First-principles data

1. ordered BiSbSe1.5Te1.5 (space group No. 6): MACE-MPA-0 (machine-learned potential) average volume per atom 32.3 Å³/atom
2. AlGaO4Zn (space group No. 82): DFT-r2SCAN average volume per atom 12.4 Å³/atom
3. AsGa6N2P3 (space group No. 156), applied [1-100]–[0001] shear of +1.5%: DFT-r2SCAN calculated band gap Eg 0.00 eV
4. As2CoRe (space group No. 194): RPA@r²SCAN formation energy per atom 0.02 eV/atom
5. Ir2P5O12 (space group C2/m): DFT-PBEsol d_avg (P site to first-shell neighbours) 2.349 Å
6. PdS6Br2 (space group P-1), -1% uniaxial strain along [001]: rev-vdW-DF2 (remark: doubtful) me* 1.09 m₀
7. ordered Hg0.5Zn0.5O (space group No. 166), (10-10) in-plane biaxial strain of -1.6%: DFT-PBEsol (remark: doubtful: a label or description may not fit the structure that was computed) calculated band gap Eg 0.78 eV
8. Au6InPt (space group No. 139): DFT-HSE06 calculated band gap Eg 0.00 eV
9. ScRh4Al3 (space group Pmmm): MS-PBEl formation energy per atom -1.13 eV/atom
10. ordered HgTe0.5S0.5 (space group No. 1), +2.4% [100] uniaxial strain: DFT-PBEsol energy difference ΔE with respect to the unstrained lattice 0.983 meV per atom, axial stress under uniaxial loading (tensile positive) 0.499 GPa
11. CCrWZr (space group No. 187): PET-OMat-S (machine-learned potential) average volume per atom 13.8 Å³/atom
12. Ce2OSn (space group No. 129): SevenNet-0 (machine-learned potential) c44 12.85 GPa, Poisson's ratio νH in the Hill approximation 0.344, longitudinal acoustic velocity (polycrystalline average) 3.717 km/s, aggregate shear-wave velocity VS 1.814 km/s, Debye temperature derived from elastic moduli 209.6 K